Calculated properties

At the r²SCAN with HSE06 band edges level, crystalline HfTa/a-HfSiO4, with 7 O/nm² at the interface (remark: a learned potential made the glass; doubtful) shows a hole barrier of 4.852 eV.